Computed values

aqueous conversion of [CaF(OH)(H2O)6] (distorted square antiprismatic, singlet) to [CaF(OH)(H2O)4] (octahedral, singlet), balanced by liquid water by PBE0-D3(BJ)/SMD//B3LYP-D4 with no outer waters (remark: not checked against measurements) => standard Gibbs energy change (ΔG°, 25 °C) -10.8 kJ/mol
the aqueous conversion of [Fe(C6H5O7)(H2O)3]⁻ (octahedral, quintet, ligand bound by 1 alcohol OH and 2 carboxyl O, protonated at coordinated alcohol O) to [Fe(C6H5O7)(H2O)4]⁻ (octahedral, quintet, ligand bound by 2 carboxyl O, protonated at alcohol O), balanced by liquid water; ligand, in any protonation state: citrate by PBE0-D3(BJ)/SMD//B3LYP-D4 with no outer waters (remark: not checked against measurements) => standard Gibbs energy change (ΔG°, 25 °C) 42.6 kJ/mol
the aqueous conversion of [In(C6H5O)(H2O)5]²⁺ (octahedral, singlet, ligand bound by 1 phenolic O) to [In(C6H5O)(H2O)6]²⁺ (pentagonal bipyramidal, singlet, ligand bound by 1 phenolic O), balanced by liquid water; ligand, in any protonation state: phenolate by ωB97M-V/SMD//B3LYP-D4 with no outer waters (remark: not checked against measurements) => standard Gibbs energy change (ΔG°, 25 °C) 18.0 kJ/mol
aqueous conversion of [MoO2(O2)(H2O)2] (roughly trigonal prismatic, singlet, ligand bound by 2 O) to [MoO(O2)(OH)2(H2O)] (octahedral, singlet, ligand bound by 2 O), balanced by liquid water; ligand, in any protonation state: peroxide by LC-ωPBE-D3(BJ)/SMD//B3LYP-D4 with no outer waters (remark: not checked against measurements) => standard Gibbs energy change (ΔG°, 25 °C) 1.0 kJ/mol